Calculated properties

## triclinic Zn₂HgTe₃ [P1, no. 1], +2.4% uniaxial strain along [001]
r2SCAN results
volume: 28 Å³/atom

## orthorhombic ZnInGaSnN₄ [Amm2, no. 38], Cm order with 50% unlike pairs
LDA results
remark: doubtful: it includes the strain energy of another functional's geometry
energy relative to the Pm order: 16.96 meV/atom